Computed values

r2SCAN+rVV10 run on AgSn₂Sb₃ (Cc) finished: total magnetic moment per atom = 0.0 Bohr magnetons per atom
linear response in PBEsol, with spin-orbit coupling run on Ac3ThBi4 (Pm-3m) finished: EPC constant λ calculated with SOC = 0.23